Calculated properties

formula  space group  system  functional  work function [eV]  lab value
trigonal Mo5Ta  P-3m1, no. 164  (11-20) surface, 8.9 Å thick  DFT (PBEsol)  4.68  -
Au3GaInSb  -  (100) slab, approximately 8 Å thick, indexed in the ordered unit cell, with Pb on the outermost In sites  DFT (PBEsol)  3.84  -
tetragonal AlAuTa2  P4mm, no. 99  (110) surface, 4.0 Å thick  r2SCAN meta-GGA  4.58  -
monoclinic MoS6V2  C2/m, no. 12  nanosheet, 1L  r2SCAN+D3(BJ)  5.77  -
tetragonal Cu2Pt3  P4/m, no. 83  (110) surface, 8.6 Å thick  DFT (PBEsol)  5.02  -
monoclinic Ba2InMg6  C2/m, no. 12  (100) surface, 5.3 Å thick  HISS  2.70  -
hexagonal Ta  P63/mmc, no. 194  (0001) surface, 9.3 Å thick  HSE06 hybrid DFT  3.18  Ta (A2, Im-3m): work function = 4.1 eV
trigonal Al2LaMgPt2  P-3m1, no. 164  (11-20) surface, 8.8 Å thick  DFT (PBEsol)  4.06  -
tetragonal Ir3Rh  I4/mmm, no. 139  (100) surface, 5.7 Å thick  BEEF-vdW  5.50  -
monoclinic Ag8In3  C2/m, no. 12  (100) surface, 4.5 Å thick  r2SCAN+D3(BJ)-ATM+SOC  4.11  -
tetragonal Hf8Sn  I4/mmm, no. 139  (101) surface, 7.8 Å thick  SCAN+rVV10  3.64  -
monoclinic LaTe3Zr  C2/m, no. 12  (100) surface, 12.6 Å thick  r2SCAN+SOC  3.79  -